Computed values

Zr5Ta (P-62m), same cell size and shape as Ti5Ta / hybrid DFT (HSE06) / computed E_gap 0.00 eV
dicobalt boride (I4/mcm), +1% [110] uniaxial strain, lateral dimensions fixed / PET-OMat-S (machine-learned potential) / total energy per atom referenced to zero strain 1.104 meV/atom / uniaxial stress σ (positive in tension) 4.068 GPa
Au4Sn (I4/m) / DFT (r2SCAN) / lattice parameter a 6.707 angstrom / c 4.138 angstrom / mass per unit volume 16.18 g/cm^3 / mean distance to the closest neighbouring atom 2.942 angstrom
HgZn2Te3 (Cm), Cm order / DFT (r2SCAN) / hole effective mass m_h* harmonically averaged over directions 0.153 m_e / energy relative to the Cc ordering 7.834 meV/atom
Sb4TeSe3Cl4 (P3m1), -2.4% biaxial strain in the (0001) plane, other dimensions held / HSE06+D3 (remark: doubtful: the k-points may have missed a band edge, or a crossing of bands) / computed E_gap 1.63 eV
Sr4In2Au6Sn3Ge5 (Fmm2) / MS1 / DOS within ~0.4 eV of E_F 0.281 states/eV per atom
YCo2B2 (Fddd) / hybrid DFT (HSE06) / DOS within ~0.2 eV of E_F 0.298 states/eV per atom
Bi4S3Te3 (Cm), +3% biaxial strain in the (0001) plane / DFT-LDA (remark: doubtful: the gap is so narrow that the bands may be inverted) / m_e* 0.74 m_e